Calculations on the gas-phase dissociative ionization e⁻ + Hdmap → dmap + H⁺ + 2 e⁻ (parent molecule: 1-dimethylamino-2-propanol, dmap: 1-dimethylamino-2-propoxyl radical) with ωB97M-V//ωB97X-D3(BJ) yield a reaction threshold energy from thermochemistry at 0 K of 17.89 eV.
With HSE06 on r2SCAN geometries, we obtain for an O atom (bonded to 4 Ga; to 3 Ga without the defect; 3.07 Å from the defect) at an O vacancy holding one H (charge -1; as H on metal; the missing O was bonded to 3 Ga; nearest metals Ga at 1.1 Å, Ga at 1.6 Å, Ga at 2.5 Å, Ga at 3.1 Å and Ga at 3.4 Å) in non-crystalline Ga2O3 (remark: such values missed their lab check; a learned potential made the glass; metals trap two of the electrons, and in HSE06 such forms are almost never as stable as charge +1) a ¹⁷O NMR quadrupolar coupling parameter C_Q of -2.36 MHz.
With HSE06 on r2SCAN geometries, we obtain for one impact of a neutral 50 eV Ar atom on (100) surface of silicon, initially bare with p(2×2) buckled dimers, after addition of 13.5 fluorine atoms per square nanometer (incident at 75° from the normal, on a line that passes 1.42 Å from F 0.9 Å above the top and 1.69 Å from F 0.3 Å above the top, slab at 0 K, at the moment of the greatest force on the projectile) (remark: not checked against measurements; one trajectory, not a mean) a potential energy referenced to the undisturbed surface and a distant projectile of 4.17 eV.
With HSE06 (relaxed in HSE06), we obtain for V_O in a-In-Zn-O (In:Zn = 2:1) (N = 168 atoms, sample 3, EF − E_CBM = 0, with respect to ½O2) (remark: a learned potential made the glass; not checked against measurements) a min. E_f over sites (charge state 0) of 2.01 eV.
With r2SCAN+rVV10, we obtain for SiMe3(OMe) adsorbed on bare Ir(111) (non-dissociative adsorption, θ = 0.98 nm⁻²) a surface deformation energy of 0.05 eV, an adsorbate preparation energy of 0.18 eV, an interaction energy of the strained adsorbate and surface in the distortion/interaction analysis of -1.12 eV and an E_ads,nl (nonlocal dispersion part of the adsorption energy) of -0.62 eV.
Calculations on the aqueous oxidation of the Si-Si bond of SiH(OSiH3)2-SiH3 (a cluster model of silicon's native oxide) by peracetic acid (3 additional explicit water molecules, 1 M etchant, stepwise oxidation) with ωB97M-V/C-PCM//B3LYP-D4 (remark: this method missed its lab check) yield a G_rel of the reactant complex (RC) at 25 °C, with the infinitely separated reactants set to zero of 36.7 kJ mol⁻¹, a ΔG‡(TS1) relative to separated reactants (Si–O formation + 2 H transfers, 25 °C) of 79.6 kJ mol⁻¹, a ΔG of the adduct intermediate with respect to the separate reactants at 25 °C of 73.7 kJ mol⁻¹, a G(TS2) − G(separated reactants) at 25 °C (TS2: Si–O formation, Si–Si and O–O cleavage, 2 H transfers) of 91.8 kJ mol⁻¹ and a Gibbs free energy of the product complex relative to the separated reactants at 25 °C of -526.3 kJ mol⁻¹.
With transition-state theory on rev-vdW-DF2//r2SCAN+rVV10, we obtain for the reaction N-H* + HfCl4 → N-HfCl3* + HCl at a full inhibitor layer of trichloro(propyl)silane (bound by Si(nPr)Cl3 + H* → SiC3H7Cl2* + HCl; 2.6 per nm²) on amorphous Si3N4 with surface densities of 4.3 NH2 and 4.3 NH per nm² (A = 1.16 nm², P = 10 Pa) (remark: not checked against measurements; an unconfirmed saddle; its edge-sharing tetrahedra may be unusually reactive; one patch of a glass that a learned potential made; the slab has a lower form; with estimated vibrations) an Arrhenius activation energy Ea with the adsorbed state as initial state, T = 250 °C of 2.10 eV, a decadic logarithm of the rate coefficient in s⁻¹ for reaction out of the adsorbed state at 250 °C of -7.1, a log10 of the back-reaction rate constant in s⁻¹ at 250 °C of 3.9 and a log10 of the reactive uptake coefficient at 250 °C of -20.6.
With transition-state theory on optB88-vdW//r2SCAN+rVV10, we obtain for the reaction C2H5O* → C2H4O + H* at a full inhibitor layer of ethanol (bound by EtOH → C2H5O* + ½ H2; 5.7 per nm²) on clean Ru(0001) (cell footprint 1.57 nm²) (remark: r2SCAN+rVV10 missed its lab check on layers' densities and losses; the loss may only thin the layer) a base-10 logarithm of the per-site net rate in s⁻¹ at 150 °C, assuming no competing reactions of 4.8, a base-10 logarithm of the per-site net rate in s⁻¹ at 250 °C, assuming no competing reactions of 7.2, a base-10 logarithm of the per-site net rate in s⁻¹ at 350 °C, assuming no competing reactions of 8.6 and a base-10 logarithm of the per-site net rate in s⁻¹ at 450 °C, assuming no competing reactions of 9.3.